Simulation summary

| Formula | Space group | System | Theory | Result |
|---|---|---|---|---|
| NbRuCoAg | Pmmm | - | optB88-vdW | DOS within ~0.4 eV of EF 0.784 states/eV per atom; spin polarization near EF -44.29 %; largest on-site spin moment 0.783 μ_B |
| Ta2Sn2S7Se | P3m1 | neutral S-on-Sn antisite (site 2 of 2), 48-atom cell | HSE06+D3(BJ) | DOS within ~0.4 eV of EF 0.242 states/eV per atom |